DFT results

## TaMoN (P4/nmm), La substituting for Ta, 1 in 8
DFT-HSE06 results
average DOS within approximately ±0.4 eV of the Fermi level: 0.203 states/eV per atom

## TaSn$_{2}$S$_{2}$Se$_{4}$ (P3m1)
DFT-r2SCAN results
average DOS within approximately ±0.4 eV of the Fermi level: 0.238 states/eV per atom

## Hf$_{4}$CuZn (P4/mcc), neutral Hf on the Cu site (HfCu), supercell of 24 atoms
BEEF-vdW results
average DOS within approximately ±0.4 eV of the Fermi level: 1.019 states/eV per atom

## Y$_{6}$AsSe$_{5}$ (C2/m), Cl replacing Se (ClSe) (site 2 of 3), site fraction 1/15
DFT (LDA) results
average DOS within approximately ±0.4 eV of the Fermi level: 0.479 states/eV per atom

## Ca$_{2}$PdAl$_{3}$ (P6$_{3}$/mmc)
DFT-r2SCAN results
average DOS within approximately ±0.4 eV of the Fermi level: 0.398 states/eV per atom

## Sr3Pd4Bi2Sb2 (P-3m1), Sn substituting for Sb, 16.7% Sn
HISS results
average DOS within approximately ±0.4 eV of the Fermi level: 0.286 states/eV per atom

## alpha-stannous oxide, Tl replacing Sn (TlSn), doped with 12.5% thallium
OFR2 results
average DOS within approximately ±0.4 eV of the Fermi level: 0.109 states/eV per atom

## Mg2IrAl3 (P63/mmc)
OFR2 results
average DOS within approximately ±0.4 eV of the Fermi level: 0.394 states/eV per atom

## Sr$_{3}$Pd$_{8}$Au (C2/m)
DFT-HSE06 results
average DOS within approximately ±0.4 eV of the Fermi level: 0.385 states/eV per atom

## Sn3Ge2Si3 (P3m1), neutral Ge vacancy (next to 4 Si), 32-atom cell
DFT-PBEsol results
average DOS within approximately ±0.4 eV of the Fermi level: 0.253 states/eV per atom

## MnFe$_{2}$Ga$_{3}$ (Cmmm), Zn replacing Fe (ZnFe), site fraction 1/12
DFT-PBEsol results
average DOS within approximately ±0.4 eV of the Fermi level: 0.646 states/eV per atom
spin polarization near the Fermi level: 0.80 %
net spin magnetization integrated over the cell: 2.251 μB
largest local magnetic moment (spin contribution): 2.653 μB

## La6SnO12 (R-3)
AM05 results
average DOS within approximately ±0.4 eV of the Fermi level: 1.022 states/eV per atom

## NbMo$_{3}$Se$_{4}$Te$_{4}$ (P3m1), I replacing Te (ITe) (site 2 of 4), doped with 6.25% iodine
DFT-HSE06 results
average DOS within approximately ±0.4 eV of the Fermi level: 0.179 states/eV per atom

## Hf2Nb2TiC5 (R3m), Ta substituting for Ti, 1 in 4
HISS results
average DOS within approximately ±0.4 eV of the Fermi level: 0.213 states/eV per atom

## CaZnAl (C2/m), Au replacing Zn (AuZn), site fraction 1/12
DFT-PBEsol results
average DOS within approximately ±0.4 eV of the Fermi level: 0.476 states/eV per atom

## Mg8PdAu2 (Immm), Li substituting for Mg (next to 2 Au, 8 Mg and 2 Pd), 1 in 32
DFT-r2SCAN results
average DOS within approximately ±0.4 eV of the Fermi level: 0.327 states/eV per atom

## AuCu3-type YPd$_{3}$, neutral Pd vacancy (VPd), supercell of 32 atoms
HISS results
average DOS within approximately ±0.4 eV of the Fermi level: 0.237 states/eV per atom

## ScHfRhZn (P4mm)
DFT-HSE06 results
average DOS within approximately ±0.4 eV of the Fermi level: 0.481 states/eV per atom

## RhAu$_{2}$Zn$_{3}$ (P4/mmm)
r2SCAN+SOC results
average DOS within approximately ±0.4 eV of the Fermi level: 0.255 states/eV per atom

## Hf2WAl3 (R-3m)
HISS+SOC results
average DOS within approximately ±0.4 eV of the Fermi level: 0.402 states/eV per atom

## Zr3Pt2PdAlIn2 (Amm2)
MS-B86bl results
average DOS within approximately ±0.4 eV of the Fermi level: 0.385 states/eV per atom

## NiCo$_{3}$ (Pm$\bar{3}$m)
DFT-PBEsol results
average DOS within approximately ±0.4 eV of the Fermi level: 1.022 states/eV per atom
spin polarization near the Fermi level: -68.17 %
largest local magnetic moment (spin contribution): 1.725 μB

## Pd8AuSn6 (R-3), Pt substituting for Pd (12-fold site), 1 in 16
DFT-PBEsol results
average DOS within approximately ±0.4 eV of the Fermi level: 0.394 states/eV per atom

## Mg$_{3}$Y$_{3}$CuZnAl (P$\bar{6}$)
DFT-HSE06 results
average DOS within approximately ±0.4 eV of the Fermi level: 0.586 states/eV per atom

## Sr$_{2}$Ag$_{4}$ZnSn$_{3}$ (P$\bar{4}$m2), neutral Ag vacancy (VAg) (site 2 of 3), supercell of 30 atoms
DFT-PBEsol results
average DOS within approximately ±0.4 eV of the Fermi level: 0.474 states/eV per atom

## Y5LuRu4Ni2 (I4/mmm)
DFT-HSE06 results
average DOS within approximately ±0.4 eV of the Fermi level: 0.367 states/eV per atom
ΔH$_{mix}$ relative to Y$_{3}$Ru$_{2}$Ni (P4/mmm) and Lu$_{3}$Ru$_{2}$Ni (P4/mmm): 0.543 meV atom⁻¹

## Ti$_{4}$Co$_{7}$Si$_{6}$ (Im$\bar{3}$m), neutral Co on the Ti site (CoTi), supercell of 34 atoms
DFT-PBEsol results
average DOS within approximately ±0.4 eV of the Fermi level: 0.556 states/eV per atom
spin polarization near the Fermi level: -4.03 %
net spin magnetization integrated over the cell: 1.716 μB
largest local magnetic moment (spin contribution): 1.093 μB

## Mg$_{2}$Pd$_{9}$In (P4/mmm), neutral In on the Pd site (InPd) (site 4 of 4), supercell of 24 atoms
DFT-r2SCAN results
average DOS within approximately ±0.4 eV of the Fermi level: 0.644 states/eV per atom

## GeSi3C3Sn (P1)
DFT (LDA) results
average DOS within approximately ±0.4 eV of the Fermi level: 0.135 states/eV per atom

## SrPdSb (I4$_{1}$md)
vdW-DF3-opt1 results
average DOS within approximately ±0.4 eV of the Fermi level: 0.457 states/eV per atom

## YFeIrSi2 (I-4m2), Co substituting for Fe, 1 in 5
SCAN+rVV10 results
average DOS within approximately ±0.4 eV of the Fermi level: 0.416 states/eV per atom

## 1T-niobium disulphide, Cu replacing Nb (CuNb), site fraction 1/9
rVV10 results
average DOS within approximately ±0.4 eV of the Fermi level: 0.442 states/eV per atom